Simulation summary

Q: What does r2SCAN+rVV10 give for La₅AsTe₄ in I4/mmm?
A: The V_zz(As) is -4.91 ×10²¹ V/m², the (V_xx − V_yy)/V_zz at the As site is 0.00, the As NQCC (absolute value) is 36.9 MHz and the highest NQR transition frequency for As is 18.5 MHz.

Task: estimate the r²SCAN result for HfMnAs2 in P-3m1.
Answer: mean net atomic charge of Hf from Bader analysis 1.73 e, mean net atomic charge of Mn from Bader analysis 0.97 e and mean net atomic charge of As from Bader analysis -1.35 e

Q: What does r2SCAN+rVV10 give for Ba₂AgGaN in P2₁/m?
A: The formation energy from the elements is -0.50 eV per atom.

Q: What does r²SCAN give for YScRu₂ in Fm3̄m?
A: The NN Sc–Ru separation is 2.85 Å and the NN Y–Ru separation is 2.85 Å.

Measurements on Sr(Co0.5W0.5)O3 (alloy, perovskite, I4/m) find a Néel temperature of 22 K.
Task: estimate the r2SCAN+U result for Sr2CoWO6 in P21/c.
Answer: Neel temperature 21 K, T_MFA 33 K, paramagnetic Curie temperature θ_p -32 K, energy width of the spin-wave spectrum 5.8 meV and spin-wave velocity v_sw (maximum) 4.0 km s⁻¹

Experiment gives ZnSe (zincblende, F-43m) a band gap of 2.67 eV.
Task: estimate the r²SCAN result for ZnSe in R3m.
Answer: calculated band gap E_g 1.89 eV

Q: What does r2SCAN+U+rVV10 give for Mg5FeCl12 in C2/m?
A: The volume per atom is 22.0 Å³ per atom.

Q: What does r²SCAN give for Sc4Ni2PtAu in R-3m?
A: The Sc-3d N(E_F) per eV per Sc atom is 0.50, the Ni-3d N(E_F) per eV per Ni atom is 0.44, the Pt-5d N(E_F) per eV per Pt atom is 0.14 and the Au-5d N(E_F) per eV per Au atom is 0.096.